Computed values

1. wurtzite ZnO, vacancy–Ag defect pair (V_Zn–Ag_Zn), net spin 1 μB at charge 0 and 0 μB at charge -1: HISS mass-weighted structural difference ΔQ = (Σ m_i ΔR_i²)^½ between charge states 0 and -1 2.59 amu^½ Å, ΔR_max between charge states 0 and -1 0.15 Å
2. HfZrO4 (Pc), interstitial N, net spin 0 μB at charge -1 and 1 μB at charge -2: r²SCAN (remark: one charge is never the lowest (negative U)) mass-weighted structural difference ΔQ = (Σ m_i ΔR_i²)^½ between charge states -1 and -2 3.53 amu^½ Å, ΔR_max between charge states -1 and -2 0.42 Å
3. diamond cubic Si (Fd-3m), Si–Sb defect pair (Si_i–Sb_Si), net spin 0 μB at charge +1 and 1 μB at charge 0, in a metastable form at charge +1: r²SCAN (remark: it has rearranged away from the named sites; one charge would lose its carrier to a band) mass-weighted structural difference ΔQ = (Σ m_i ΔR_i²)^½ between charge states +1 and 0 1.24 amu^½ Å, ΔR_max between charge states +1 and 0 0.08 Å
4. α-quartz SiO2, vacancy–Mg defect pair (V_O–Mg_Si), net spin 0 μB at charge 0 and 1 μB at charge -1, in a metastable form at charge -1: DD-r²SCAN mass-weighted structural difference ΔQ = (Σ m_i ΔR_i²)^½ between charge states 0 and -1 11.05 amu^½ Å, ΔR_max between charge states 0 and -1 1.00 Å
5. antiferrodistortive SrTiO3, substitutional Rh on the Ti site, net spin 2 μB at charge +1 and 1 μB at charge 0: DD-r²SCAN (remark: depends on the cell's size; may include a distortion of the host itself) mass-weighted structural difference ΔQ = (Σ m_i ΔR_i²)^½ between charge states +1 and 0 1.70 amu^½ Å, ΔR_max between charge states +1 and 0 0.10 Å
6. 2H-AlN, substitutional As on the Al site, net spin 1 μB at charge -1 and 0 μB at charge -2: HSE (remark: one charge is never the lowest (negative U)) mass-weighted structural difference ΔQ = (Σ m_i ΔR_i²)^½ between charge states -1 and -2 1.84 amu^½ Å, ΔR_max between charge states -1 and -2 0.24 Å
7. MgO (Fm-3m), Mn on Mg's site, net spin 4 μB at charge +1 and 5 μB at charge 0: HISS mass-weighted structural difference ΔQ = (Σ m_i ΔR_i²)^½ between charge states +1 and 0 1.69 amu^½ Å, ΔR_max between charge states +1 and 0 0.19 Å
8. 4H-SiC, C–Mg defect pair (C_i–Mg_Si), on the quasi-cubic site of Si, net spin 1 μB at charge +1 and 0 μB at charge 0, in a metastable form at charge 0: DD-r²SCAN (remark: it has rearranged away from the named sites) mass-weighted structural difference ΔQ = (Σ m_i ΔR_i²)^½ between charge states +1 and 0 1.55 amu^½ Å, ΔR_max between charge states +1 and 0 0.22 Å
9. hexagonal GaN, vacancy–Ca defect pair (V_Ga–Ca_Ga), net spin 0 μB at charge 0 and 1 μB at charge -1: r²SCAN mass-weighted structural difference ΔQ = (Σ m_i ΔR_i²)^½ between charge states 0 and -1 2.13 amu^½ Å, ΔR_max between charge states 0 and -1 0.12 Å
10. baddeleyite-type HfO2, vacancy–W defect pair (V_O–W_Hf), on the O site with 3 Hf neighbours at a mean 2.08 Å, net spin 2 μB at charge -2 and 1 μB at charge -3: HSE (remark: the spin is unsure) mass-weighted structural difference ΔQ = (Σ m_i ΔR_i²)^½ between charge states -2 and -3 2.37 amu^½ Å, ΔR_max between charge states -2 and -3 0.09 Å
11. oxygen interstitial near the heterointerface of an amorphous Al2O3 film on amorphous In3GaZn2O8, 2.3 Å into the amorphous Al2O3 from interface 1, bonded to 2 O at charge +2, bonded to 1 Al + 1 In + 1 Zn at charge -2: HSE (remark: one site in one model; the glass itself may hold the carrier; not converged with the cell's size; its depth differs with its charge; this method missed its lab check; includes rebonding) mass-weighted atomic displacement on charge capture or emission, ΔQ (+2/+1) 18.4 amu^½ Å
12. cubic C (Fd-3m), substitutional Pt atom, net spin 1 μB at charge +1 and 0 μB at charge 0: DD-r²SCAN (remark: the spin is unsure) mass-weighted structural difference ΔQ = (Σ m_i ΔR_i²)^½ between charge states +1 and 0 2.62 amu^½ Å, ΔR_max between charge states +1 and 0 0.17 Å
13. zinc-blende ZnS (F-43m), S vacancy, net spin 1 μB at charge -1 and 0 μB at charge -2: HISS mass-weighted structural difference ΔQ = (Σ m_i ΔR_i²)^½ between charge states -1 and -2 3.83 amu^½ Å, ΔR_max between charge states -1 and -2 0.22 Å
14. monoclinic ZrO2 (P21/c), Ga on Zr's site, net spin 2 μB at charge +1 and 1 μB at charge 0, in a metastable form at charge +1: HISS (remark: the same atoms are lower as another defect) mass-weighted structural difference ΔQ = (Σ m_i ΔR_i²)^½ between charge states +1 and 0 2.83 amu^½ Å, ΔR_max between charge states +1 and 0 0.17 Å
15. β-Si3N4, Ge–C defect pair (Ge_Si–C_Si), net spin 0 μB at charge 0 and 1 μB at charge -1, in a metastable form at charge 0: DD-r²SCAN mass-weighted structural difference ΔQ = (Σ m_i ΔR_i²)^½ between charge states 0 and -1 3.44 amu^½ Å, ΔR_max between charge states 0 and -1 0.50 Å
16. zinc-blende GaAs, interstitial Rh, net spin 2 μB at charge +1 and 1 μB at charge 0: HISS mass-weighted structural difference ΔQ = (Σ m_i ΔR_i²)^½ between charge states +1 and 0 3.28 amu^½ Å, ΔR_max between charge states +1 and 0 0.18 Å
17. theta-Al2O3, O vacancy, on the O site with 3 Al neighbours at a mean 1.83 Å, net spin 0 μB at charge +2 and 1 μB at charge +1: DD-r²SCAN (remark: one charge is never the lowest (negative U)) mass-weighted structural difference ΔQ = (Σ m_i ΔR_i²)^½ between charge states +2 and +1 6.30 amu^½ Å, ΔR_max between charge states +2 and +1 1.11 Å
18. interstitial O near the interface of HfO2/SiO2 on Si(110), 1.1 Å into the amorphous HfO2 from interface 3, the second interface of SiO2 with HfO2, bonded to 3 Hf + 1 O at charge 0, bonded to 2 Hf at charge -2: HSE (remark: one site in one model; one charge is only metastable; its depth differs with its charge; this method missed its lab check; includes rebonding) mass-weighted atomic displacement on charge capture or emission, ΔQ (-1/-2) 15.7 amu^½ Å
19. interstitial oxygen close to the interface between Al2O3 and Al0.25Ga0.75N(0001), 3.8 Å into the amorphous Al2O3 from interface 1, the Ga face, (0001), of Al0.25Ga0.75N against Al2O3, bonded to 2 Al + 1 O at charge 0, bonded to 3 Al at charge -2: HSE (remark: one site in one model; this method missed its lab check; includes rebonding) mass-weighted atomic displacement on charge capture or emission, ΔQ (0/-2) 7.3 amu^½ Å
20. hexagonal La2O3 (P-3m1), Co on La's site, net spin 5 μB at charge +3 and 6 μB at charge +2: HISS (remark: the same atoms are lower as another defect; may be a broken-symmetry spin state; the spin is unsure) mass-weighted structural difference ΔQ = (Σ m_i ΔR_i²)^½ between charge states +3 and +2 3.71 amu^½ Å, ΔR_max between charge states +3 and +2 0.22 Å
21. β-Ga2O3 (C2/m), substitutional Re on the Ga site, on the Ga site with 6 O neighbours at a mean 2.00 Å, net spin 2 μB at charge +2 and 3 μB at charge +1: DD-r²SCAN mass-weighted structural difference ΔQ = (Σ m_i ΔR_i²)^½ between charge states +2 and +1 1.67 amu^½ Å, ΔR_max between charge states +2 and +1 0.11 Å